Within r2SCAN, the nitrogen interstitial in monoclinic HfO2 (charge -1, on the O site with 3 Hf at 2.04 to 2.14 Å, atom: O with 1 N at 1.51 Å and 3 Hf at 2.20 to 2.30 Å, 1.5 Å from the defect) is found to have a ground-state partial charge on oxygen from Bader analysis of -0.92 e and a shift in the QTAIM atomic charge of O from its value in the defect-free crystal of 0.37 e.
An O atom (in C5H7HfO2; bonded to H and Hf; accepting an H bond from O, donating an H bond to O; one of 2 alike) of the adsorbed product of the step O-Hf(C5H5)(NMe2)(OH)* + H2O → O-Hf(C5H5)(OH)2* + HNMe2 (earlier: HfCp(NMe2)3 binds at O-H and loses NMe2 as HNMe2, then H2O replaces the grafted group's NMe2 with OH, releasing HNMe2) on SiO2(101) (α-cristobalite, single SiOH: 4.9 nm⁻²) (at a coverage of 0.61/nm²) was studied in r²SCAN on r²SCAN+rVV10 geometries (remark: the product may have lower forms), where its initial-state Bader charge of O (no core hole) equals -1.29 e, its Bader charge on core-ionised O, counting the hole's positive charge equals -0.80 e, its Bader electrons gained by the adsorbate upon core-hole creation (overestimates the charge transfer) equals 0.15 and its CLS_max − CLS_min for O 1s over like atoms (initial state) equals 0.26 eV.
Within r2SCAN, an oxygen self-interstitial neighboring germanium substituting for aluminum in corundum (Al2O3) (charge state -1) is found to have an O Bader charge (one atom, 2.7 Å from the defect center) of -1.61 e, an O Bader charge (one atom, 3.0 Å from the defect center) of -1.67 e, a mean Bader charge on 2 Al atoms at 3.1 Å from the defect centre of 2.53 e, an O Bader charge (one atom, 3.1 Å from the defect center) of -1.67 e, an O Bader charge (one atom, 3.2 Å from the defect center) of -1.67 e and an O Bader charge (one atom, 3.4 Å from the defect center) of -1.60 e.
Within r2SCAN, an indium vacancy defect in monoclinic InGaZnO4 in P2/m (Ga and Zn ordered in rows, charge -3, on the In site with 6 O at 2.15 to 2.21 Å, atom: O with 1 Zn at 1.88 Å and 2 In at 2.06 Å, 2.4 Å from the defect) is found to have a ground-state partial charge on oxygen from Bader analysis of -1.26 e and a shift in the QTAIM atomic charge of O from its value in the defect-free crystal of 0.02 e.